DFT results

compound; space group; system; theory; remark; result; experimental value
CoFe; Pmm2, orthorhombic; -2% biaxial strain parallel to (001); DFT (PBEsol); -; "density of states within about 0.2 eV of the Fermi level 0.928 states/eV per atom; spin polarisation near the Fermi level -58.93 %; largest spin moment on one atom 2.563 μB; mean in-plane stress, positive in tension -9.502 GPa"; unstrained CoFe (CuZn type, Pm-3m): ordered moment 3 μB (for Fe, ordered state)
ordered Sn0.125Si0.875; P-43m, cubic; -; SevenNet-l3i5 (machine-learned potential); -; bulk modulus 76 GPa; -
ordered MnP0.5As0.5; Pmc21, orthorhombic; +1.5% biaxial strain parallel to (001); LAK; -; "density of states within about 0.2 eV of the Fermi level 0.623 states/eV per atom; spin polarisation near the Fermi level -25.57 %; largest spin moment on one atom 2.806 μB"; -
HgZn5O6; P3m1; -; DFT (PBE); -; formation energy -1.20 eV per atom; -
Fe5Rh4Ir; P4/m; -; DFT (PBE); -; "density of states within about 0.2 eV of the Fermi level 0.967 states/eV per atom; spin polarisation near the Fermi level -77.50 %; largest spin moment on one atom 3.265 μB"; -
KCrH3; Pm-3m; -; PET-OMat-S (machine-learned potential); -; formation energy 0.00 eV per atom; -
Na3Mn6O13; C2/m, monoclinic; -; DFT (r2SCAN); -; magnetic moment 0.86 μB per atom; -
HfTe2; P-3m1, trigonal; -; LDA (VWN); -; "density of states within about 0.2 eV of the Fermi level 0.310 states/eV per atom; mean Fermi velocity 5.218 10⁵ m/s"; -
Sr2CoWS6; Fm-3m, cubic; at 8 GPa; AM05; doubtful; "density of states within about 0.2 eV of the Fermi level 0.449 states/eV per atom; spin polarisation near the Fermi level 17.37 %"; -
CdHgSSe; P3m1, trigonal; [0001] axis strained uniaxially by +1.6%; MACE-MPA-0 (machine-learned potential); -; lowest optical phonon at the zone centre (negative if imaginary) 29.17 cm⁻¹; -
Co3Pt2Cu3Al8; Pmm2, orthorhombic; +1.2% biaxial strain parallel to (001); vdW-DF-C09; doubtful: the smearing may have much effect on the result; "spin polarisation near the Fermi level -0.13 %; largest spin moment on one atom 0.329 μB"; -
Cu2FeInF7; Imma, orthorhombic; -; PBE+U; -; volume 14.2 Å³ per atom; -